Calculated properties

crystal; symmetry; system; theory; remark; computed band gap [eV]; observed
tetragonal TaPb2ScO6; P4/mbm; -; rVV10; -; 1.88; -
tetragonal RhTi; P4/mmm; -; HSEsol; -; 0.00; RhTi (phase not stated): band gap 0 eV (a metal, no gap)
monoclinic SO3; P21/c; +2% uniaxial strain along [001], other dimensions held; HSE06+D3(BJ); -; 7.53; -
Ta2TiNb12; I4/m; -2.25% uniaxial strain along [001], other dimensions held; r2SCAN; -; 0.00; -
TlYbSe2; P63/mmc; on the lattice of CsYbSe2; PBE0; 4f levels left out; 2.19; -
Hg5ZnS2Te4; Cm; -; r2SCAN; -; 0.00; -
AlN; F-43m; at 9 GPa; SCAN+rVV10; -; 3.94; AlN (zinc blende, F-43m) at ambient pressure: band gap 5.34 eV (indirect)
cubic ScSrBa2O6; Fm-3m; -; revTPSS; -; 0.00; -